Calculated properties

DFT (PBEsol) run on tetragonal VPt₆Pd (P4/mmm), neutral Pt vacancy defect (Va_Pt) (next to 8 Pt and 4 V), relative to the pure elements, supercell of 32 atoms finished: formation energy = 1.5 eV
MACE-MPA-0 (machine-learned potential) run on hexagonal ScPtNiGa (P6₃mc) finished: formation energy from the elements = -0.8 eV per atom
r2SCAN meta-GGA run on Rh3Al (I4/mmm), (100) surface, 5.7 Å film finished: vacuum work function = 4.9 eV
DFT (PBEsol) run on tetragonal La₄PdAg₃ (P4/mmm) finished: cell volume per atom = 26 Å3/atom
r2SCAN meta-GGA run on cubic Be₃ZnTe₄ (P4̄3m), S atom occupying a Te lattice site (S_Te), on 1 of 32 sublattice sites finished: a-axis length = 5.752 Å, average distance from the dopant site to its 4 nearest neighbors = 2.251 Å, per-atom volume change ΔV/V_0 = -1.215 %
HSE06 hybrid DFT run on diamond cubic Si finished: computed largest eigenvalue gap in the neighborhood of the Fermi level = 1.258 eV, computed energy gap between occupied and unoccupied states = 1.258 eV; vs experimental value: band gap 1.14 eV (undoped)
DFT (PBEsol) run on rhombohedral CuGaSi₂O₆ (R3), neutral antisite Ga on the Si sublattice (Ga_Si) (site 2 of 2), 40-atom supercell finished: cell spin magnetic moment = 1 μ_B, maximum atom-resolved spin moment = 0.223 μ_B
OFR2 run on orthorhombic MgIn₂Y₃Zn₃ (Amm2) (remark: doubtful: it includes the strain energy of another functional's geometry) finished: formation energy from the elements = -0.5 eV per atom
r2SCAN meta-GGA run on rock salt RaO, Cs atom occupying a Ra lattice site (Cs_Ra), on 1 of 16 sublattice sites (remark: doubtful) finished: cell spin magnetic moment = 0.994 μ_B
r²SCAN+SOC run on orthorhombic Hf₂MoZn₂ (Cmmm), W atom occupying a Mo lattice site (W_Mo), on 1 of 7 sublattice sites finished: mean density of states in a window of roughly ±0.4 eV centred on E_F = 0.693 states/eV per atom
rMS-RPBEl run on Ba₃Ag₂Sn₂, (001)-oriented slab, ≈8-Å-thick layer with the outermost Sn substituted by Pb, indices in the ordered crystal's lattice basis finished: vacuum work function = 2.6 eV
r²SCAN+rVV10 run on orthorhombic Sr₂Au₄AgZn₃ (C222), Co atom occupying a Zn lattice site (Co_Zn) (5-fold site), on 1 of 9 sublattice sites finished: mean density of states in a window of roughly ±0.4 eV centred on E_F = 0.389 states/eV per atom, spin polarisation near the Fermi level = -3.54 %, cell spin magnetic moment = 1.926 μ_B, maximum atom-resolved spin moment = 1.989 μ_B